## CsCl-type CoSi (Pm-3m)
r²SCAN results
remark: doubtful: it includes the strain energy of another functional's geometry
energy per atom referenced to the P213 structure: 153.6 meV/atom

## silicon(IV) oxide (P6222, no. 180)
BKS (force field) results
energy per atom referenced to the P213 structure: -53.60 meV/atom

## iron monosilicide (P63/mmc, no. 194), initial structure: wurtzite
TPSS results
remark: doubtful: it includes the strain energy of another functional's geometry
energy per atom referenced to the P213 structure: 838.1 meV/atom

## NiSi (Fm-3m)
r²SCAN results
remark: doubtful: it includes the strain energy of another functional's geometry
energy per atom referenced to the P213 structure: 477.2 meV/atom

## ruthenium monosilicide (P63/mmc, no. 194), initial structure: wurtzite
PET-OMat-S (machine-learned potential) results
energy per atom referenced to the P213 structure: 604.2 meV/atom

## nickel monoaluminide (R-3m, no. 166)
PET-OMat-S (machine-learned potential) results
energy per atom referenced to the P213 structure: 235.7 meV/atom

## manganese silicide (P63/mmc, no. 194), NiAs-type starting geometry
SevenNet-l3i5 (machine-learned potential) results
energy per atom referenced to the P213 structure: 159.3 meV/atom

## chromium monosilicide (Pm-3m, no. 221)
SCAN results
remark: doubtful: it includes the strain energy of another functional's geometry
energy per atom referenced to the P213 structure: 144.2 meV/atom